At the r2SCAN meta-GGA level, Ge3SiO8 [C2/m] shows an enthalpy of formation of -2.07 eV atom⁻¹. According to r2SCAN meta-GGA, B2 Ca1 Hf1 O6 [R-3] has an enthalpy of formation of -3.20 eV atom⁻¹.